compound, symmetry, method, calculated bandgap energy [eV]
HgF2, "Pnma, #62", HSE06, 2.66